Computed values

compound  symmetry  case  functional  result
ScLu₄Gd₃H₈O₈  No. 115  -  DFT-r2SCAN  volume 12 Å³/atom
Ca2DyTaO6  P21/c  -  DFT-r2SCAN  bulk modulus 155 GPa
Cs4Bi2O5  P-1  (01-1) surface  r2SCAN+rVV10  surface energy 0.2 J/m2
Sr2NiNbO6  I4/m  -  DFT-r2SCAN  energy of formation -2.7 eV/atom
Sn₅In₆Ni₆Co₃Rb₂  No. 166  -  r2SCAN+rVV10  volume 20 Å³/atom
Ba5Ir4As4Br2F4  I4/mmm  -  a learned potential, on a structure that the potential relaxed and DFT didn't  volume by a learned potential, on a structure that it relaxed and DFT didn't 21.45 Å³ per atom; formation energy by a learned potential, on a structure that it relaxed and DFT didn't -2.094 eV per atom; energy above rivals by a learned potential, on a structure that it relaxed and DFT didn't 28 meV per atom
GaFe₈  No. 164  (112̄0) surface plane  DFT-r2SCAN  work function 4.8 eV
K7La5H2O10  P-3m1  -  DFT-HSE06  calculated least direct gap 4.76 eV; calculated band gap with spin-orbit coupling 4.72 eV